Crystal  Symmetry  System  Theory  Result
Li6Si  R-3m, No. 166  -  PBEsol  formation energy -0.16 eV per atom
Ga3Mg2Ru2  C2/m, No. 12  -  r2SCAN  volume 16.3 Å³ per atom
CuO3Sm  Pm-3m, No. 221  -  TASK  density of states within about 0.2 eV of the Fermi level 1.390 states/eV per atom; spin polarisation near the Fermi level 85.73 %; largest spin moment on one atom 5.054 μB
CoFeGe2Y  I-4m2, No. 119  -  r2SCAN  density 7.411 g/cm³; mean distance to the nearest neighbour 2.465 Å; lattice constant a 3.982 Å; lattice constant c 9.861 Å; mean distance from the Fe site to its 4 nearest neighbours 2.305 Å
Au3Pt4Sn  I4/mmm, No. 139  in the unit cell of Pt4Cu3Sn  r2SCAN  calculated band gap 0.00 eV
Ag4In3Sn3  P2/c, No. 13  -  N12  density of states within about 0.4 eV of the Fermi level 0.394 states/eV per atom
GeNbW  P4/nmm, No. 129  -  revTPSS  density of states within about 0.2 eV of the Fermi level 0.665 states/eV per atom
Ta2Au2C  R-3m  -  r2SCAN  volume 15.4 Å³ per atom